First-principles data

When the band of the symmetric C-H stretch of CH3 bonded to Al (one mode per cell) at the reacting site after the step O-SiMe3* + AlMe2(OiPr) → O-AlMe(OiPr)* + SiMe4 (earlier: SiMe3(NMe2) binds at O-H and loses NMe2 as HNMe2) on (101) surface of α-cristobalite SiO2 with 4.9 Q³ silanols/nm² (1.6 nm² supercell) is calculated with DFT-PBEsol (remark: not checked against measurements; the product may have lower forms), the out-of-plane IR intensity per cell is 1.6 km/mol. When the band of the symmetric Ge-Cl stretch of Cl bonded to Ge (mixed with the Ge-Si stretch of Si bonded to Ge and three Si; motion of the slab's own bonds; one mode per cell) at the reacting site after the step GeCl4(g) → GeCl3* + Cl* (at two bonded surface atoms (bare Si and bare Si)) on otherwise H-covered Si(110) (1.3 nm² cell) is calculated with rev-vdW-DF2 (remark: not checked against measurements; the product may have lower forms; less sure, as it couples to atoms that were held), the out-of-plane IR intensity per cell is 6.6 km/mol. We ran rev-vdW-DF2 on the band of the C-C stretch of CH bonded to two C and Ru (the highest in wavenumber of 5 such; 2 modes per cell) at the reacting site after the step RuCp2 → Ru(C5H5)* + C5H5* on bare (0001)-oriented Ru (1.0 nm² supercell) (remark: not checked against measurements; the product may have lower forms) and found that its out-of-plane IR intensity per cell is 0.4 km/mol. We ran DFT-PBEsol on the band of the umbrella of CH3 bonded to C (one mode per cell) at the reacting site after the step O-H* + ZnEt2 → O-ZnEt* + C2H6 on amorphous InGaZnO4 with 6.9 OH per nm² (1.2 nm² cell) (remark: not checked against measurements; one small patch, and a learned potential made the glass; the product may have lower forms; rough, from few k-points) and found that its in-plane infrared intensity I_x + I_y per cell is 0.4 km/mol. We ran rev-vdW-DF2 on the band of the rock of CH3 bonded to N (the 2nd highest in wavenumber of 4 such; one mode per cell) at the reacting site after the step SiMe3(NMe2) → SiMe3* + NMe2* on bare (111)-oriented Al (1.1 nm² supercell) (remark: not checked against measurements; the product may have lower forms) and found that its out-of-plane IR intensity per cell is 1.3 km/mol. When the band of the antisymmetric W-Cl stretch of Cl bonded to Mo and W (one mode per cell) at the reacting site before the step WCl4* → WCl3* + Cl* (earlier: WCl5 dissociates at its bond to Cl) on bare (110)-oriented Mo (1.1 nm² supercell) is calculated with r2SCAN+rVV10 (remark: not checked against measurements), the out-of-plane IR intensity per cell is 0.0 km/mol. We ran r2SCAN+rVV10 on the band of the Hf-Cl stretch of Cl bonded to Hf (one mode per cell) at the reacting site after the step HfCl3* → HfCl2* + Cl* (earlier: HfCl4 dissociates at its bond to Cl) on clean monoclinic HfO2(-111) surface (1.3 nm² supercell) (remark: not checked against measurements; the product may have lower forms; less sure, as it couples to atoms that were held) and found that its out-of-plane IR intensity per cell is 56 km/mol. We ran rev-vdW-DF2 on the band of the antisymmetric N-H stretch of NH2 bonded to Hf (3 modes per cell) at the reacting site before the step N-H* + N-Hf(NH2)3* → (N)2Hf(NH2)2* + NH3 (earlier: HfCl4 binds at N-H and loses Cl as HCl, then NH3 replaces the grafted group's Cl with NH2, releasing HCl (three times)) on β-Si3N4(0001) with 6.0 NH2/nm² and 6.0 NH/nm² (1.5 nm² supercell) (remark: not checked against measurements) and found that its out-of-plane IR intensity per cell is 0.1 km/mol.